DFT results

Calculations on single In atom on suspended single-layer 1H-MoS2 with one V_S in the top face (landing site when arriving from above) with r²SCAN+rVV10 yield a shortest In-S distance of 3.27 Å.